DFT results

## wurtzite zinc(II) oxide, +1% biaxial strain in the (0001) plane
GGA-PBE results
effective mass of electrons: 0.13 m_0
measured: unstrained ZnO (hexagonal (C6v), P63mc): electron mass = 0.28 m_e (single crystal)

## rhombohedral S3Te in R-3c
GGA-PBEsol results
average DOS within approximately ±0.2 eV of the Fermi level: 0.489 states/eV per atom